Calculated properties

amorphous HfO2 on amorphous SiO2, Hf atom (bonded to 5 O at 1.96 to 2.28 Å and 2 H at 2.00 to 2.33 Å; bonded to the added H; 1.5 Å into the amorphous HfO2 from the interface) at an O vacancy with added 2 H (charge 0; 0.6 Å into the amorphous HfO2 from the interface) in a stack
functional: HSE06 ΔSCF
remark: atoms' shifts narrowly missed their lab check; one small model of the interface; includes a wider rearrangement of the stack; the frozen core made Hf's shifts 21% too large in test molecules
EB − ⟨EB⟩ for Hf 4f (average taken inside the amorphous HfO2 without the defect): -0.06 eV

wurtzite zinc oxide [P6_3mc], complex of nitrogen on the oxygen site and sulfur on the oxygen site, charge 0, spin 1/2, about Cs symmetry, nucleus: N with 4 Zn at 1.97 to 1.98 Å, part of the defect and with the most spin
functional: DD-PBE0 on HSE06 geometries
¹⁴N isotropic hyperfine coupling constant: 21.4 MHz
¹⁴N anisotropic hyperfine constant b (A∥ = a + 2b): 31.6 MHz
¹⁴N quadrupole coupling constant e²qQ/h: 4.86 MHz
net spin within the atom's Voronoi cell: 0.671 electrons

α-cristobalite SiO2(101) with 2.4 OSiMe3 and 2.4 OH per nm², surface C atom (bonded to 3 H, and to C of the adsorbate; 2.0 Å above the adsorbate-free surface's top heavy atom) beside reacted NiCp2 (turned into C11H13Ni (with CH3 from the slab, on Si)), coverage 0.61 per nm²
functional: PBEsol ΔSCF on r2SCAN+rVV10 geometries
remark: its lab check passed, but had no case like this; one of several forms of this termination; other products may be lower
C 1s BE (vs. E_vac of the adsorbate-free surface, one-point calibration to experiment): 289.45 eV

4H-silicon carbide, complex of aluminum on the silicon site and a silicon antisite on the carbon site, 4H polytype, charge 0, spin 1/2, on the quasi-cubic site of C and the quasi-cubic site of Si, about C3v symmetry, nucleus: C with 3 Si at 1.85 to 1.87 Å and 1 Al at 1.93 Å, 3.14 Å from the atom with the most spin, mean of 3 alike
functional: r2SCAN on HSE06 geometries
net spin within the atom's Voronoi cell: 0.062 electrons

C [Fd-3m], Mg on C's site next to interstitial C, charge -1, C1 but nearly Cs symmetry, local vibrational mode: the 2nd highest of 2 found about its light atoms, mostly of atoms other than the defect's C
functional: r2SCAN
harmonic wavenumber: 1615 1/cm
harmonic frequency for ¹³C substituted for ¹²C on a single nearby C atom: 1585 1/cm

a free-standing (001) film of 6 cation layers cut from monoclinic (P21/c) HfO2, 2×1 cell, bare, doped with 2 Dy for Hf and 1 O vacancy per 53 Å² cell, dopants in the outermost cation layer
functional: r2SCAN+rVV10
remark: not checked against measurements
Dy solution energy with bixbyite Dy2O3 as the Dy source and monoclinic HfO2 as the sink: -0.295 eV per Dy
dopant-induced shift in the vacuum-level step ΔE_vac (dopant side minus far side): -0.65 eV

freestanding (100)-oriented antipolar Pbca ZrO2 thin film with a thickness of 4 cation layers, pristine surface, indexed using lattice parameters 10.1, 5.3 and 5.1 Å
functional: LDA on r2SCAN+rVV10 geometries
remark: not checked against measurements; it may have no barrier to the lower form; only metastable
E_surf (mean of both faces): 1.94 J m-2
E − E(bulk monoclinic P21/c): 837.3 meV per cation
magnitude of the vacuum-level offset between the two faces: 0.00 eV

substrate-free ultrathin HfO2 film (polar orthorhombic Pmn21 parent phase, (011) orientation, 5 cation layers), indexed on a 3.4 × 5.1 × 3.8 Å cell, at -3% biaxial strain, bare, faces named by its polarization as cut
functional: r2SCAN+rVV10
remark: not checked against measurements; the film left that phase as it relaxed, and what it became depends on the search; the k-mesh can miss a band edge
ionisation energy of the positively polarised face: 7.24 eV
IE of the P⁻ face: 7.24 eV
electron affinity (positive polarization face): 2.75 eV
electron affinity of the negative polar surface: 2.75 eV
calculated bandgap (counting any surface states): 4.49 eV

amorphous phase of In-Ga-Zn-O with 10:1:1 cation stoichiometry, hydroxyl's O at interstitial H (charge +1)
functional: r2SCAN ΔSCF
remark: a learned potential made the glass; without the cell's charged background, about 0.2 eV higher per unit of positive charge; some sites aren't minima in HSE06; some sites include a lasting rearrangement of the glass
average O 1s chemical shift from the mean oxygen binding energy in the defect-free film (28 sites): 1.55 eV
O 1s BE shift vs. the defect-free film's O mean (lowest of 28 sites): 0.79 eV
O 1s binding energy minus its mean over O atoms in the defect-free film, highest of 28 sites: 2.32 eV
average O 1s binding energy shift of the 6 O atoms coordinated by 2 In, with respect to the O average in the defect-free film: 1.46 eV
mean core-level binding-energy shift ΔEB of O 1s (7 sites bonded to 2 In and 1 Zn, zero at the O average of the defect-free film): 1.61 eV
average O 1s binding energy shift of the 13 O atoms coordinated by 3 In, with respect to the O average in the defect-free film: 1.61 eV

additional niobium atom in the amorphous ZrB2 matrix, inserted into the largest voids, then relaxed, average over sites
functional: r2SCAN
remark: not checked against measurements; a learned potential made the glass
insertion energy relative to bulk Nb: 0.22 eV

one additional H atom incorporated in an amorphous Ti47N33O20 matrix, single cell, lowest-energy site, Ti neighbors at 1.80, 1.82 and 1.93 Å, no ZPE
functional: r2SCAN
remark: not checked against measurements; a learned potential made the glass
lowest site solution energy per atom referenced to gaseous H2: -0.46 eV

ordered GeSe0.75S0.25 [P-1], palladium on the germanium site, ordered alloy, Wyckoff site 2i with 1 S and 2 Se neighbors at an average distance of 2.53 Å, chemical potentials of the pure elements
functional: HSE06
remark: a hybrid suits this metal reservoir poorly; not checked against measurements
midgap formation energy: 0.18 eV
stable charge state q at midgap EF: -1 e
ΔEf(q = 0) with the Fermi energy at the VBM: 0.35 eV
ΔEf(q = -1) with the Fermi energy at the VBM: 0.92 eV
ΔEf(q = -2) with the Fermi energy at the VBM: 1.76 eV